DFT results

| Formula | Case | Theory | Remark | Work function [eV] |
|---|---|---|---|---|
| SnNb₂S₆ | atomically thin sheet | PBEsol | - | 5.56 |
| NbSSe | atomically thin sheet | r2SCAN | doubtful | 5.80 |
| FeSe | atomically thin sheet, in-plane εxx = εyy = +1% | PBEsol | doubtful | 4.43 |
| FeI₂ | atomically thin sheet, in-plane εxx = εyy = +1.2% | PBE | - | 5.04 |
| TaWS₂Se₂ | atomically thin sheet | MS2 | doubtful | 5.47 |
| TiSeTe | atomically thin sheet, lattice fixed to that of HfSeTe | PBEsol | doubtful | 5.00 |
| TaMoSeTe3 | sheet, +1% uniaxial strain in its plane, at right angles to a shortest lattice vector | rev-vdW-DF2 | doubtful | 4.97 |
| TiVS₄ | atomically thin sheet | PBE | - | 5.57 |
| ZrSnSe₄ | atomically thin sheet, lattice fixed to that of ZrSnS₄ | r2SCAN | - | 5.83 |
| TaWS₃Se | atomically thin sheet, uniaxial strain εyy = +2%, y in-plane and ⊥ shortest lattice vector | PBE | doubtful | 5.64 |
| Ge | sheet | PBEsol | doubtful | 4.78 |
| TaPtS₃Se | atomically thin sheet, in-plane εxx = εyy = -2% | PBE | doubtful | 4.88 |